Calculated properties

formula & symmetry & system & method & remark & activation energy of diffusion with equilibrium vacancies, W-rich [eV] & activation energy of diffusion with equilibrium vacancies, C-rich [eV] \\
\hline
hexagonal CW & P$\bar{6}$m2 & Pt diffusing by the vacancy mechanism, substitutional on the W site, paired with a W vacancy, chemical potentials limited by the elemental phases or spontaneous vacancy formation, competing compounds neglected & PBEsol on r2SCAN geometries & the same calculation in r2SCAN missed its lab check; diffusion in real samples may be far faster & 10.03 & 9.53 \\